First-principles data

- clean AlN(11-20) surface, neutral Ca atom on Al's site, 1.07 nm² cell: r2SCAN+rVV10 (remark: includes a rearrangement of the surface) mean length of the Ca atom's bonds to the host (in the top atomic layer) 2.42 Å, mean length of the Ca atom's bonds to the host (in the second atomic layer) 2.41 Å, mean length of the Ca atom's bonds to the host (in the third atomic layer) 2.35 Å, mean length of the Ca atom's bonds to the host (in the fourth atomic layer) 2.35 Å
- cubic aluminum arsenide, complex of a carbon atom occupying an arsenic lattice site and hydrogen in an interstitial position (C_As–H_i), charge -2, C2v symmetry, local vibrational mode: the 6th highest of 14: DFT-r2SCAN harmonic isotope shift ν(¹³C) − ν(¹²C) for substitution of the defect C atom -16.6 cm-1
- the reaction CH3C(C)(CH3)NH2* → CH3C(C)CH3* + NH2* on W(110): rev-vdW-DF2 (remark: this method missed its lab check) activation energy (Ea) relative to the adsorbed reactant state 0.83 eV
- rearranged form of bare β-Si3N4(0001), one impact of a neutral 25 eV Ne atom, incident along the normal, aimed at a point 0.1 Å from the highest Si atom, on a line that passes 0.10 Å from Si 0.6 Å below the top and 1.66 Å from N at the top, slab at 0 K: r2SCAN molecular dynamics (remark: one trajectory, not a mean) kinetic energy of the remaining atoms at the end of the simulation (191 fs) 4.96 eV, end-of-run PE gain (after 191 fs) 6.22 eV, time-integrated power lost through damping to the surrounding solid at the end of the 191 fs trajectory 9.04 eV
- the reaction CH3CH(CH3)OH* → CH3CH(CH2)OH* + H* on Ir(111) precovered with 1.9 (MeCp) per nm², 1.61 nm² cell: RPBE//rev-vdW-DF2 (remark: it binds differently on the clean surface; the clean surface's cell may differ in width) change in transition-state energy from the clean surface, with both energies relative to the gas 0.69 eV
- single palladium adatom at an A-type step, with its square microfacet, on Pt(111): RPBE (remark: the same calculation in r2SCAN+rVV10 missed its lab check on barriers) migration barrier on the upper terrace, by hopping 0.190 eV, activation energy for adatom hopping along the foot of the step 0.572 eV, step-down diffusion barrier via the hopping mechanism, relative to the upper-edge site 0.396 eV, excess energy of the hop-down transition state over the terrace-hop transition state 0.061 eV, exchange barrier for interlayer transport down the step, measured from the upper-edge site 0.566 eV, EES (exchange), descent saddle relative to terrace saddle 0.231 eV
- hydrogen transfer to the surface (SiHCl3* → SiCl3* + H*) on Si-terminated C54-TiSi2(111) with an initial I adatom density of 5.9 nm⁻², 1.36 nm² cell: optB88-vdW//rev-vdW-DF2 (remark: the same calculation in rev-vdW-DF2 missed its lab check on clean surfaces' barriers; the layer has a lower arrangement that the search missed; the barrier may be too high, as the path starts above the reactants' lowest state; the surface itself rearranges; the layer rearranges into a higher form than its reference, and a lower one may exist) activation energy (Ea) relative to the adsorbed reactant state 1.61 eV, apparent activation energy relative to the gas-phase reactant 1.09 eV
- amorphous indium gallium zinc oxide with an atomic ratio of In:Ga:Zn = 1:3:6, O atom (bonded to 4 Zn; 3.12 Å from the defect) at two interstitial H from a split H2 (charge 0; as one H on metal and a hydroxyl; the metals nearest to either H are Zn at 1.7 Å, Zn at 1.8 Å, Ga at 2.3 Å, Zn at 2.5 Å and In at 2.7 Å): HSE06 on r2SCAN geometries (remark: such values missed their lab check; a learned potential made the glass) oxygen-17 quadrupolar coupling C_Q 1.78 MHz
- P6_3mc ZnO with a substitutional Ta_Zn concentration of 5.9×10²⁰ cm⁻³ (1.39% of Zn sites), periodic array of neutral dopants, at the undoped r2SCAN lattice, site symmetry 3m, no spin-orbit coupling: TASK on r2SCAN geometries (remark: not checked against measurements; another form is close in energy, and other methods may prefer it) εF − εc 0.533 eV
- Si–N bond-breaking reaction between H2PO4⁻ and a cluster mimicking silicon nitride (Si(NH2)2F-NHSiH3) under aqueous conditions, 3 further explicit waters, etchant at 1 mol/L, associative path: PBE0-D3(BJ)/SMD//B3LYP-D4 (remark: this method missed its lab check; probably overstates the barrier, as another protonated group would leave first; rough, as its top isn't a saddle; B3LYP-D4 and ωB97M-V disagree, so the saddle may be misplaced; ωB97M-V's Si-N barriers are far below those from measured etch rates) activation free energy at 25 °C (largest rise from the reactants or any earlier minimum, on or off the pathway) 62.2 kJ/mol, log10 of the Eyring rate constant per bond (s⁻¹) at 25 °C and 1 M etchant 1.9
- fluorinated m-HfO2(001) with 7.6 bridging F/nm², surface Hf atom (bonded to 4 O and 2 F, and to O of the adsorbate; 1.1 Å below the adsorbate-free surface's top heavy atom) beside intact adsorbed CO2, coverage 0.95 per nm²: HSE06 ΔSCF on r2SCAN+rVV10 geometries (remark: its lab check passed, but had no case like this; one of several forms of this termination; the surface is metastable, as it has a lower form; its calibration, in a metal, may not carry over; less sure for a transition metal in a compound) EB(Hf 4f7/2) (adsorbate-free surface E_vac = 0, calibrated to one experimental line) 22.83 eV
- reaction Ru(Me-amd)2(CO)2* → Ru(Me-amd)2(CO)* + CO* on Ru(0001) precovered with 7.5 O per nm², 1.59 nm² cell, Me-amd: N,N'-dimethylacetamidinate: r2SCAN+rVV10//rev-vdW-DF2 (remark: the same calculation in rev-vdW-DF2 missed its lab check on clean surfaces' barriers; the barrier may be far too high, as the path may not begin at the reactant's lowest pose; the clean surface was searched harder than the layer) change in transition-state energy from the clean surface, with both energies relative to the gas 1.68 eV
- niobium disilicide in P6222, boron in an interstitial position (B_i): DFT-r2SCAN (remark: not checked against measurements) formation energy relative to the most stable B site in the extreme Si-rich limit, where a native defect has zero formation energy 0.42 eV
- Zr in place of one Al atom 4.2 Å below the Al/Ru-terminated RuAl(110) surface: BEEF-vdW on rescaled rev-vdW-DF2 geometries (remark: the same calculation in rev-vdW-DF2 missed its lab check on pure metals) substitution energy E_sub (Zr on the Al site, elemental solid reference states) -0.02 eV
- SiH2I2 adsorbed on bare bixbyite-structured In2O3(111), coverage 0.56 per nm², intact: HSE06-D3//r2SCAN+rVV10 (remark: not checked against measurements; at best metastable, as a reacted form is lower in r2SCAN+rVV10) E_ads (negative for stable adsorption) -1.42 eV
- bare zinc-blende ZnS(110), C atom (bonded to 3 H and O) of intact adsorbed MeOH, coverage 0.82 per nm²: r2SCAN ΔSCF on r2SCAN+rVV10 geometries (remark: not checked against measurements) shift in carbon 1s binding energy from that of C bonded to 3 H and O in methanol vapor -0.42 eV, initial-state part of the C 1s shift (relative to C bonded to 3 H and O in gaseous MeOH) 1.14 eV, final-state (screening) part of the C 1s shift (relative to C bonded to 3 H and O in gaseous MeOH) -1.56 eV